Task: estimate the PBEsol result for diffusion of the pair of substitutional P and a vacancy on Ru sites along the Σ7 (321)[-111] symmetric tilt grain boundary in CsCl-type RuAl (remark: not checked against measurements; the defect's lowest form includes an antisite, and might come apart).
Answer: E_segr vs the same defect in bulk RuAl (<0 = bound) -2.69 eV

Task: estimate the PBEsol result for diffusion of the interstitial F along the coincidence interface of RuAl(110) with Ti-terminated TiN(111) (matched at 13:21 surface cells, rotated by 11.3°, TiN strained by 1.7% and -1.2%) (remark: the same calculation in r2SCAN missed its lab check; an idealized interface).
Answer: E_segr vs the same defect in bulk RuAl (<0 = bound) -3.15 eV